Calculated properties

Task: estimate the r²SCAN-L result for NaBa4Sb3O12 (space group Im-3m) (element: O).
Answer: site-averaged isotropic magnetic shielding of ¹⁷O 18 ppm and site-to-site variation in ¹⁷O isotropic magnetic shielding 14 ppm